missing O atom near the interface of noncrystalline Al2O3 with the β-Ga2O3(-201) surface, 6.0 Å into β-Ga2O3 from interface 1 by HISS (remark: one site in one model; a metastable level in HSE06; the same calculation in HSE06 missed its lab check) => (+2/+1) charge-state transition level above the valence-band edge of β-Ga2O3 4.33 eV, (+1/0) charge-state transition level above the valence-band edge of β-Ga2O3 3.60 eV